Compound  Space group  Case  Method  Lowest ω_opt(Γ) (< 0 if imaginary) [cm^-1]  Isotropic average of the lattice thermal conductivity tensor at 300 K [W m-1 K-1]  κ_L perpendicular to c at 300 K [W m-1 K-1]  Isotopically pure lattice thermal conductivity κ_pure at 300 K, averaged over x, y and z [W m-1 K-1]
STeZn2  P3m1, no. 156  at 1 GPa  GGA-PBEsol  47.50  9.806  10.80  10.21